We ran the Bethe-Salpeter equation (on r2SCAN's bands) on Li<sub>2</sub>CdCl<sub>4</sub> (Cmmm, orthorhombic) and found that its lowest singlet exciton binding energy from the Bethe–Salpeter equation is 1.022 eV, its energy offset ΔE of the lowest optically bright exciton from the lowest singlet state is 595 meV, its first bright exciton's total oscillator strength is 1.26 per nm³, its polarization-maximized oscillator strength of the lowest bright excitonic transition is 3.8 per nm³ and its exciton singlet–triplet splitting is 286.3 meV.
We ran the Bethe-Salpeter equation (on r2SCAN's bands) on ThBrF3 (Pnma) (gap: HSE06) and found that its lowest singlet exciton binding energy from the Bethe–Salpeter equation is 1.144 eV, its energy of the first non-dark singlet exciton relative to the lowest singlet is 205 meV and its exciton singlet–triplet splitting is 38.2 meV.